{"compound": "Σ51 (117)[1-10] symmetric tilt grain boundary in fluorite CoSi2", "method": "r²SCAN", "remark": "not checked against measurements; may depend on the cell's size", "γGB [J m-2]": 1.118, "areal excess volume [Å]": 0.10}
{"compound": "the asymmetric 71° grain boundary (0 0 1)/(-2 0 1) in δ-Ni2Si", "method": "r²SCAN", "remark": "not checked against measurements", "γGB [J m-2]": 0.41}
{"compound": "the (413) twin boundary in β-Sn", "method": "r²SCAN", "remark": "this method missed its lab check; r2SCAN puts another bulk phase lower; a lower structure may exist; may depend on the cell's size; sensitive to the k-points", "γGB [J m-2]": 0.195, "volume expansion per unit grain boundary area [Å]": 0.16}
{"compound": "the asymmetric 27.8° grain boundary (2 -8 7)/(-10 4 1) (Σ13) in fcc Rh", "method": "RPBE", "remark": "not checked against measurements", "γGB [J m-2]": 1.25}
{"compound": "the Σ79 (11 1 6)[11-2] symmetric tilt grain boundary in bcc W", "method": "r²SCAN", "remark": "this method missed its lab check", "γGB [J m-2]": 3.038, "areal excess volume [Å]": 0.37}
{"compound": "Σ31 (7-32)[11-2] symmetric tilt grain boundary in fcc Al", "method": "r²SCAN", "remark": "this method missed its lab check", "γGB [J m-2]": 0.572, "areal excess volume [Å]": 0.30}
{"compound": "(41-51) twin in WC-type TaN", "method": "GGA-PBEsol", "remark": "not checked against measurements; a lower structure may exist", "γGB [J m-2]": 3.100}
{"compound": "Σ11 (332)[1-10] symmetric tilt grain boundary in CsCl-type IrAl", "method": "RPBE", "remark": "not checked against measurements", "γGB [J m-2]": 1.108}
{"compound": "Σ3 (110) twist grain boundary in fluorite NiSi2", "method": "r²SCAN", "remark": "not checked against measurements", "γGB [J m-2]": 0.584, "areal excess volume [Å]": 0.09}
{"compound": "the (30-34)[1-210] symmetric tilt grain boundary in hcp Re", "method": "GGA-PBEsol", "remark": "the same calculation in r2SCAN missed its lab check; may depend on the cell's size", "γGB [J m-2]": 1.558}
{"compound": "CsCl-type NiAl Σ3 (441)/(225)[1-10] asymmetric tilt grain boundary", "method": "GGA-PBEsol", "remark": "not checked against measurements; a lower structure may exist", "γGB [J m-2]": 0.754}
{"compound": "Σ7 (321)[-111] symmetric tilt grain boundary in rock-salt HfN", "method": "r²SCAN", "remark": "not checked against measurements", "γGB [J m-2]": 2.024, "volume expansion per unit grain boundary area [Å]": 0.66}
{"compound": "Σ17 (410)[001] symmetric tilt grain boundary in CsCl-type RuAl", "method": "r²SCAN", "remark": "not checked against measurements; a lower structure may exist", "γGB [J m-2]": 1.446, "areal excess volume [Å]": 0.29}
{"compound": "asymmetric 43.1° grain boundary (3 -15 5)/(13 -9 3) (Σ37) in bcc Mo", "method": "RPBE", "remark": "not checked against measurements", "γGB [J m-2]": 2.09}
{"compound": "the Σ7 (21-30) twin boundary in WC-type WC", "method": "GGA-PBEsol", "remark": "not checked against measurements", "γGB [J m-2]": 3.203}
{"compound": "Σ39 (752)[-111] symmetric tilt grain boundary in bcc Nb", "method": "r²SCAN", "remark": "this method missed its lab check", "γGB [J m-2]": 1.095, "areal excess volume [Å]": 0.11}